crystal, space group, method, result
TiSnF6, C2/c, DFT (r2SCAN), avg. Bader vol. (Ti) 6.5 Å3; avg. Bader vol. (Sn) 21.5 Å3; avg. Bader vol. (F) 14.9 Å3
Hg₃BeS₄, No. 121, r2SCAN shifted to the HSE06 gap, zero-frequency electronic refractive index 2.69; electronic dielectric constant 7.24; RI at 589 nm 2.91; birefringence Δn at long wavelengths 0.042; optical birefringence at 589 nm 0.009; direct absorption onset at α = 1 μm⁻¹ 1.41 eV